At the r²SCAN+rVV10 level, the (2 1 0) face of Tl4Nb4O13 [F-43m] shows a surface energy σ of 0.92 J/m^2.